According to TASK on r²SCAN geometries, Al-doped ZnTe (F-43m, 5.6×10²⁰ cm⁻³, 3.12% of Zn sites substituted) (periodically repeated neutral impurity, at the pure host's r2SCAN+rVV10 lattice constants, SOC not included) (remark: not checked against measurements) has a Fermi velocity relative to that of the undoped band, corrected for supercell zone folding of 0.99, an unfolded spectral weight at the Fermi wave vector k_F of 96 %, an Al-projected weight of the band at E_F of 5.3 % and a fraction of the band on the replaced host atom prior to doping, at the Fermi surface of 1.7 %.
According to LAK on r²SCAN geometries, MgZnO2 (Pmc21) with Ce on 3.12% of the Mg sites (6.6×10²⁰ cm⁻³) (ordered alloy, periodic array of neutral dopants, at the undoped r2SCAN lattice, no spin-orbit coupling) (remark: not checked against measurements) has a Fermi velocity relative to that of the undoped band, corrected for supercell zone folding of 0.96, an unfolded spectral weight at the Fermi wave vector k_F of 92 %, a Ce-projected weight of the band at E_F of 6.5 % and a fraction of the band on the replaced host atom prior to doping, at the Fermi surface of 0.3 %.